Compound & Space group & Method & Result \\
\hline
KMnPO4 & P-1 & r²SCAN+U & electrons per atom (filled shells, K 3p) 6.0; band centre from the valence band top (filled shells, K 3p) -12.30 eV; electrons per atom (filled shells, Mn 3d) 5.2; band centre from the valence band top (filled shells, Mn 3d) -2.04 eV; electrons per atom (filled shells, P 3p) 1.1; band centre from the valence band top (filled shells, P 3p) -5.83 eV \\
RbIn2TaCl8 & P2/m & HSE06 hybrid DFT & theoretical band gap 1.51 eV \\